DFT results

A15 Cr3Si | LDA | magnetic moment 0.00 μB/atom